vacant O site near the boundary between non-crystalline Al2O3 and non-crystalline InGaZnO4 (5.1 Å into the amorphous InGaZnO4 from interface 2, at a site bonded to 2 In + 2 Zn) was studied in HISS (remark: one site in one model; one charge is only metastable; the glass itself may hold the carrier; includes a wider rearrangement of the stack; not converged with the cell's size; a lower structure may be missing; the same calculation in HSE06 missed its lab check), where its transition level above valence band of amorphous InGaZnO4 (+2/+1) equals 4.04 eV.